Simulation summary

r²SCAN+D3(BJ)-ATM run on KPdH (Cmcm), neutral Pd vacancy, 36-atom cell finished: theoretical maximum gap around the Fermi energy = 1.089 eV, theoretical energy of the lowest unoccupied state relative to the highest occupied state = 1.089 eV
r²SCAN+D4 run on beta-CdC₂O₄, point defect Si_C, 1 out of 8 finished: theoretical maximum gap around the Fermi energy = 3.201 eV, theoretical energy of the lowest unoccupied state relative to the highest occupied state = 3.201 eV
PBEsol run on orthorhombic WTi₅Ge₂Si₂ (Cmmm), (100) slab, film thickness 3.5 Å finished: E_surf = 1.97 J/m2
HSE06 run on monoclinic NbLaBa₂O₆ (C2/m), point defect Pb_Nb, 1 out of 4 (remark: doubtful: it includes the strain energy of another functional's geometry) finished: energy of substitution = 9.69 eV